Computed values

Q: What does rev-vdW-DF2 give for H(ads) on Ru(0001) predosed with O to 11.8 atoms per nm² (1.02 nm² of surface per periodic cell)?
A: The minimum bond length from adsorbed-species hydrogen to surface ruthenium is 1.86 angstrom.